- amorphous In-Ga-Zn oxide (In:Ga:Zn = 3:1:2), O atom (neighbours Zn at 1.95 Å (which has 4 O), In at 2.01 Å (6 O), In at 2.06 Å (6 O); 2.41 Å from the defect) at an O vacancy with one H 3.6 Å away (charge -1; as H on metal; the missing O was bonded to 3 In and 1 Ga; the metals nearest to the vacant site are Zn at 1.5 Å, Ga at 1.6 Å, In at 2.5 Å, Zn at 2.8 Å and Zn at 3.5 Å): LAK on r2SCAN geometries (remark: such values missed their lab check; a learned potential made the glass; it may ionize in a larger cell; metals trap two of the electrons, and in HSE06 such forms are almost never as stable as charge +1) ¹⁷O NMR quadrupolar coupling parameter C_Q 3.65 MHz, quadrupolar asymmetry parameter η_Q 0.80
- amorphous In-Ga-Zn oxide (In:Ga:Zn = 1:4:1), O atom (bonded to 2 In and 1 Ga at 1.83 to 2.14 Å), defect-free, quenched sample 7: r2SCAN with semicore states (remark: such values missed their lab check; a learned potential made the glass) ¹⁷O NMR quadrupolar coupling parameter C_Q 5.50 MHz
- amorphous In-Ga-Zn-O (In:Ga:Zn = 3:1:1), O atom (bonded to 3 In and 1 Zn; 3.93 Å from the defect) at interstitial H (charge +1; as a hydroxyl; nearest metals In at 2.6 Å, Ga at 2.7 Å, In at 2.7 Å, In at 2.8 Å and In at 2.8 Å): LAK on r2SCAN geometries (remark: such values missed their lab check; a learned potential made the glass) ¹⁷O NMR quadrupolar coupling parameter C_Q -1.22 MHz
- amorphous In-Ga-O with In:Ga = 1:2, O atom (bonded to 2 In and 2 Ga; 3.65 Å from the defect) at an O vacancy (charge +2; the missing O was bonded to 1 In and 2 Ga; nearest metals Ga at 2.1 Å, In at 2.1 Å, Ga at 2.2 Å, Ga at 2.6 Å and Ga at 3.4 Å): r2SCAN meta-GGA (remark: such values missed their lab check; a learned potential made the glass; the sign means little, as η is near 1) ¹⁷O NMR quadrupolar coupling parameter C_Q -1.45 MHz, quadrupolar asymmetry parameter η_Q 0.96
- amorphous Ga-Zn-O with Ga:Zn = 1:1, O atom (bonded to 2 Ga and 1 Zn at 1.83 to 2.01 Å), no defects, quench #8: LAK on r2SCAN geometries (remark: such values missed their lab check; a learned potential made the glass) ¹⁷O NMR quadrupolar coupling parameter C_Q 4.91 MHz
- amorphous In-Zn-O with In:Zn = 1:5, O atom (bonded to 4 Zn; 3.07 Å from the defect) at interstitial H (charge +1; as a hydroxyl; nearest metals Zn at 2.4 Å, Zn at 2.6 Å, Zn at 2.6 Å, Zn at 2.8 Å and Zn at 2.9 Å): HSE06 on r2SCAN geometries (remark: such values missed their lab check; a learned potential made the glass; includes a lasting rearrangement of the glass) ¹⁷O NMR quadrupolar coupling parameter C_Q -1.67 MHz
- a-Ga2O3, O atom (bonded to 3 Ga; 3.82 Å from the defect) at interstitial H (charge -1; as a hydroxyl; nearest metals Ga at 2.5 Å, Ga at 2.6 Å, Ga at 3.1 Å, Ga at 3.1 Å and Ga at 3.2 Å): r2SCAN meta-GGA (remark: such values missed their lab check; a learned potential made the glass; metals trap two of the electrons; includes a lasting rearrangement of the glass) ¹⁷O NMR quadrupolar coupling parameter C_Q 6.06 MHz, quadrupolar asymmetry parameter η_Q 0.12
- amorphous In-Ga-O with In:Ga = 2:1, O atom (bonded to 2 In and 1 Ga; 2.60 Å from the defect) at interstitial H (charge -1; as H on metal; nearest metals In at 1.9 Å, In at 2.3 Å, Ga at 3.0 Å, Ga at 3.1 Å and In at 3.2 Å): HSE06 on r2SCAN geometries (remark: such values missed their lab check; a learned potential made the glass; usually not the lowest form at this charge) ¹⁷O NMR quadrupolar coupling parameter C_Q 4.33 MHz
- amorphous Ga-Zn-O with Ga:Zn = 5:1, O atom (bonded to 2 Ga and 1 Zn; 2.85 Å from the defect) at an O vacancy holding two H (charge +2; as one H on metal and a hydroxyl; the missing O was bonded to 3 Ga; nearest metals Ga at 1.6 Å, Ga at 2.6 Å, Ga at 3.0 Å, Ga at 3.3 Å and Ga at 3.3 Å): r2SCAN meta-GGA (remark: such values missed their lab check; a learned potential made the glass) ¹⁷O NMR quadrupolar coupling parameter C_Q -5.71 MHz, quadrupolar asymmetry parameter η_Q 0.28
- a-InGaZnO4, O atom (bonded to 1 In and 3 Zn; 2.90 Å from the defect) at an O vacancy with one H 2.7 Å away (charge -1; as H on metal; the missing O was bonded to 1 In and 3 Zn; the metals nearest to the vacant site are In at 1.4 Å, Zn at 2.2 Å, Zn at 2.4 Å, Zn at 3.0 Å and In at 3.2 Å): LAK on r2SCAN geometries (remark: such values missed their lab check; a learned potential made the glass; metals trap two of the electrons, and in HSE06 such forms are almost never as stable as charge +1; includes a lasting rearrangement of the glass) ¹⁷O NMR quadrupolar coupling parameter C_Q 0.91 MHz
- amorphous In-Ga oxide (In:Ga = 1:5), O atom (bonded to 3 Ga; 2.19 Å from the defect) at an O vacancy (charge +2; the missing O was bonded to 3 Ga; nearest metals Ga at 2.0 Å, Ga at 2.0 Å, Ga at 2.3 Å, Ga at 2.8 Å and Ga at 3.0 Å): HSE06 on r2SCAN geometries (remark: such values missed their lab check; a learned potential made the glass) ¹⁷O NMR quadrupolar coupling parameter C_Q -4.64 MHz
- amorphous In-Ga-Zn-O (In:Ga:Zn = 10:1:1), O atom (bonded to 3 In and 1 Ga; 3.08 Å from the defect) at an O vacancy with one H 2.5 Å away (charge -1; as H on metal; the missing O was bonded to 2 In and 1 Ga; the metals nearest to the vacant site are In at 1.4 Å, Ga at 1.6 Å, In at 2.2 Å, In at 3.2 Å and In at 3.5 Å): LAK on r2SCAN geometries (remark: such values missed their lab check; a learned potential made the glass; metals trap two of the electrons, and in HSE06 such forms are almost never as stable as charge +1) ¹⁷O NMR quadrupolar coupling parameter C_Q -3.45 MHz
- amorphous In-Zn oxide (In:Zn = 2:1), O atom (bonded to 2 In and 2 Zn; to 1 In and 2 Zn without the defect; 2.82 Å from the defect) at an O vacancy holding one H (charge -1; as H on metal; the missing O was bonded to 2 In and 1 Zn; nearest metals In at 1.4 Å, In at 2.0 Å, Zn at 3.1 Å, Zn at 3.2 Å and In at 3.7 Å): r2SCAN meta-GGA (remark: such values missed their lab check; a learned potential made the glass; metals trap two of the electrons, and in HSE06 such forms are almost never as stable as charge +1; includes a lasting rearrangement of the glass) ¹⁷O NMR quadrupolar coupling parameter C_Q -2.35 MHz, quadrupolar asymmetry parameter η_Q 0.43
- amorphous In-Ga-Zn oxide (In:Ga:Zn = 3:2:1), O atom (bonded to 3 In and 1 Ga at 2.02 to 2.35 Å), defect-free, quenched sample 5: r2SCAN with semicore states (remark: such values missed their lab check; a learned potential made the glass; the sign means little, as η is near 1) ¹⁷O NMR quadrupolar coupling parameter C_Q 3.12 MHz
- amorphous In-Ga-Zn oxide (In:Ga:Zn = 1:1:2), O atom (bonded to 3 In and 1 Zn at 1.91 to 2.30 Å), defect-free, quenched sample 7: LAK on r2SCAN geometries (remark: such values missed their lab check; a learned potential made the glass) ¹⁷O NMR quadrupolar coupling parameter C_Q -2.36 MHz
- amorphous In-Zn-O with In:Zn = 1:3, O atom (bonded to 2 In and 2 Zn; 3.90 Å from the defect) (the higher in coupling of 2 such) at an O vacancy with one H 4.1 Å away (charge -1; as H on metal; the missing O was bonded to 1 In and 3 Zn; the metals nearest to the vacant site are In at 1.4 Å, Zn at 1.8 Å, Zn at 2.1 Å, Zn at 2.7 Å and Zn at 3.3 Å): HSE06 on r2SCAN geometries (remark: such values missed their lab check; a learned potential made the glass; it may ionize in a larger cell; metals trap two of the electrons, and in HSE06 such forms are almost never as stable as charge +1) ¹⁷O NMR quadrupolar coupling parameter C_Q 2.22 MHz
- amorphous In-Ga-Zn oxide (In:Ga:Zn = 5:1:6), O atom (bonded to 2 In and 3 Zn; to 2 In and 4 Zn without the defect; 2.59 Å from the defect) at interstitial H (charge +1; as a hydroxyl; nearest metals Zn at 2.2 Å, In at 2.5 Å, Zn at 2.5 Å, In at 2.5 Å and In at 2.6 Å): LAK on r2SCAN geometries (remark: such values missed their lab check; a learned potential made the glass) ¹⁷O NMR quadrupolar coupling parameter C_Q 2.86 MHz
- amorphous In-Ga-Zn oxide (In:Ga:Zn = 1:3:2), O atom (bonded to 1 In and 2 Ga; 3.80 Å from the defect) at interstitial H (charge +1; as a hydroxyl; nearest metals Zn at 2.3 Å, Ga at 2.3 Å, Zn at 2.8 Å, Ga at 2.9 Å and Ga at 3.0 Å): LAK on r2SCAN geometries (remark: such values missed their lab check; a learned potential made the glass; includes a lasting rearrangement of the glass) ¹⁷O NMR quadrupolar coupling parameter C_Q 4.85 MHz
- amorphous In-Ga-Zn-O (In:Ga:Zn = 1:2:1), O atom (bonded to 2 Ga and 1 Zn; 2.88 Å from the defect) at an O vacancy (charge 0; the missing O was bonded to 1 In and 2 Ga; nearest metals Ga at 1.6 Å, Ga at 1.6 Å, In at 2.9 Å, Ga at 3.1 Å and Zn at 3.1 Å): r2SCAN meta-GGA (remark: such values missed their lab check; a learned potential made the glass) ¹⁷O NMR quadrupolar coupling parameter C_Q -4.95 MHz, quadrupolar asymmetry parameter η_Q 0.58
- amorphous In-Ga-Zn-O (In:Ga:Zn = 2:3:1), O atom (bonded to 2 In and 2 Ga; 2.60 Å from the defect) at an O vacancy with one H 5.5 Å away (charge +1; as H on metal; the missing O was bonded to 1 In and 2 Ga; the metals nearest to the vacant site are Ga at 1.8 Å, Ga at 2.1 Å, In at 2.3 Å, Ga at 2.8 Å and Ga at 3.3 Å): r2SCAN meta-GGA (remark: such values missed their lab check; a learned potential made the glass; the sign means little, as η is near 1) ¹⁷O NMR quadrupolar coupling parameter C_Q 3.59 MHz, quadrupolar asymmetry parameter η_Q 0.93
- amorphous In-Ga-Zn oxide (In:Ga:Zn = 4:1:1), O atom (bonded to 3 In and 1 Zn; 3.00 Å from the defect) at an O vacancy (charge 0; the missing O was bonded to 3 In; nearest metals In at 1.7 Å, In at 2.1 Å, In at 2.5 Å, In at 3.1 Å and In at 3.1 Å): HSE06 on r2SCAN geometries (remark: such values missed their lab check; a learned potential made the glass; it may ionize in a larger cell; the sign means little, as η is near 1) ¹⁷O NMR quadrupolar coupling parameter C_Q -2.62 MHz
- amorphous Ga-Zn-O with Ga:Zn = 2:1, O atom (bonded to 3 Ga; 3.43 Å from the defect) at an O vacancy (charge 0; the missing O was bonded to 2 Ga and 1 Zn; nearest metals Ga at 1.4 Å, Zn at 1.7 Å, Ga at 1.8 Å, Zn at 3.3 Å and Ga at 3.5 Å): LAK on r2SCAN geometries (remark: such values missed their lab check; a learned potential made the glass) ¹⁷O NMR quadrupolar coupling parameter C_Q 5.44 MHz
- amorphous In-Ga-Zn-O (In:Ga:Zn = 2:1:2), O atom (bonded to 3 In and 1 Zn; 3.19 Å from the defect) at an O vacancy (charge 0; the missing O was bonded to 2 In and 1 Zn; nearest metals In at 1.7 Å, In at 1.9 Å, Zn at 2.0 Å, Zn at 2.9 Å and Ga at 3.6 Å): LAK on r2SCAN geometries (remark: such values missed their lab check; a learned potential made the glass) ¹⁷O NMR quadrupolar coupling parameter C_Q 1.97 MHz
- amorphous In-Ga-Zn-O (In:Ga:Zn = 2:1:3), O atom (bonded to 2 In and 2 Zn at 1.92 to 2.41 Å), no defects, quench #3: LAK on r2SCAN geometries (remark: such values missed their lab check; a learned potential made the glass) ¹⁷O NMR quadrupolar coupling parameter C_Q -3.96 MHz